Calculated properties

AgS$_2$Yb (space group I4$_1$/amd, No. 141) by r2SCAN (remark: the magnetic order is undecided) -> largest atomic moment 0.60 μB, magnetisation 0.09 T, size of the spin polarisation at Fermi level 84 %, lead of parallel spins over the best other order 2 meV per magnetic atom
B$_2$Ni$_5$O$_{10}$Zr (space group Pnma, No. 62) by r2SCAN+U -> largest atomic moment 1.70 μB, magnetisation 0.00 T, lead of parallel spins over the best other order -16 meV per magnetic atom
L12 Fe3Ni (space group Pm-3m) by r2SCAN -> largest atomic moment 2.94 μB, magnetisation 2.29 T, size of the spin polarisation at Fermi level 74 %, lead of parallel spins over the best other order 110 meV per magnetic atom
IrMn$_2$ (space group Cmmm, No. 65) by r2SCAN -> largest atomic moment 3.68 μB, magnetisation 0.00 T, size of the spin polarisation at Fermi level 0.00 %, lead of parallel spins over the best other order -301 meV per magnetic atom
As$_2$Co$_2$O$_5$ (space group P-1, No. 2) by r2SCAN+U (remark: the magnetic order is undecided) -> largest atomic moment 2.60 μB, magnetisation 0.29 T, lead of parallel spins over the best other order -3 meV per magnetic atom
Cr23C6-type B$_6$Co$_{23}$ by r2SCAN -> largest atomic moment 2.23 μB, magnetisation 1.44 T, size of the spin polarisation at Fermi level 54 %, lead of parallel spins over the best other order 23 meV per magnetic atom
AgCr$_3$O$_8$ (space group C2/m, No. 12) by r2SCAN+U -> largest atomic moment 2.32 μB, magnetisation 0.00 T, lead of parallel spins over the best other order -4 meV per magnetic atom
Ruddlesden-Popper Sr3Fe2O6 (space group I4/mmm) by r2SCAN+U -> largest atomic moment 3.73 μB, magnetisation 0.00 T, lead of parallel spins over the best other order -202.5 meV per magnetic atom
Fe$_3$NbNi$_{12}$ (space group Im-3m, No. 229) by r2SCAN -> largest atomic moment 3.28 μB, magnetisation 1.01 T, size of the spin polarisation at Fermi level 63 %, lead of parallel spins over the best other order 34 meV per magnetic atom
AgPd$_7$ (space group Fm-3m, No. 225) by r2SCAN -> largest atomic moment 0.30 μB, magnetisation 0.19 T, size of the spin polarisation at Fermi level 36 %, lead of parallel spins over the best other order 5 meV per magnetic atom
O$_5$SiV$_2$ (space group I4$_1$/amd, No. 141) by r2SCAN -> largest atomic moment 1.43 μB, magnetisation 0.00 T, lead of parallel spins over the best other order -77 meV per magnetic atom
AlCa$_5$ (space group Pnma, No. 62) by r2SCAN -> largest atomic moment 0.12 μB, magnetisation 0.02 T, size of the spin polarisation at Fermi level 3 %
Magnéli phase O$_9$V$_5$ (space group P-1, No. 2) by r2SCAN -> largest atomic moment 1.29 μB, magnetisation 0.58 T, lead of parallel spins over the best other order 18 meV per magnetic atom
Mn5ZnGa4 (space group P4/mmm) by r2SCAN (remark: the magnetic order is undecided) -> largest atomic moment 3.50 μB, magnetisation 0.28 T, size of the spin polarisation at Fermi level 16 %, lead of parallel spins over the best other order -53 meV per magnetic atom
FeO$_6$SbZr (space group P312, No. 149) by r2SCAN+U -> largest atomic moment 4.02 μB, magnetisation 0.00 T, lead of parallel spins over the best other order -3 meV per magnetic atom
Sc5Mg4 (space group I4/mmm) by PBEsol -> largest atomic moment 0.25 μB, magnetisation 0.08 T, size of the spin polarisation at Fermi level 30 %, lead of parallel spins over the best other order 4 meV per magnetic atom
GdCu6O8Cl (space group Fm-3m) by r2SCAN+U (remark: the magnetic order is undecided) -> largest atomic moment 6.84 μB, magnetisation 0.18 T, size of the spin polarisation at Fermi level 100 %, lead of parallel spins over the best other order -2 meV per magnetic atom
CrO$_6$TeTl (space group P-31c, No. 163) by r2SCAN+U -> largest atomic moment 2.39 μB, magnetisation 0.00 T, lead of parallel spins over the best other order -8 meV per magnetic atom
Mg$_8$O$_{16}$V$_5$ (space group P1, No. 1) by r2SCAN -> largest atomic moment 1.46 μB, magnetisation 0.04 T, lead of parallel spins over the best other order -16 meV per magnetic atom
B$_2$Fe$_3$ (space group P4/mbm, No. 127) by r2SCAN -> largest atomic moment 2.67 μB, magnetisation 1.90 T, size of the spin polarisation at Fermi level 32 %, lead of parallel spins over the best other order 125 meV per magnetic atom
Sc9Sn3N2 (space group P-3m1) by r2SCAN (remark: the magnetic order is undecided) -> largest atomic moment 0.26 μB, magnetisation 0.17 T, size of the spin polarisation at Fermi level 4 %, lead of parallel spins over the best other order 1 meV per magnetic atom
O$_7$Sc$_3$W (space group C222$_1$, No. 20) by r2SCAN+U -> largest atomic moment 0.40 μB, magnetisation 0.00 T, lead of parallel spins over the best other order -1 meV per magnetic atom
MnS$_4$Y$_2$ (space group Cmc2$_1$, No. 36) by r2SCAN -> largest atomic moment 4.34 μB, magnetisation 0.00 T, lead of parallel spins over the best other order -11 meV per magnetic atom
Sc6O (space group P-31m) by r2SCAN -> largest atomic moment 0.19 μB, magnetisation 0.00 T, size of the spin polarisation at Fermi level 0.00 %, lead of parallel spins over the best other order -4 meV per magnetic atom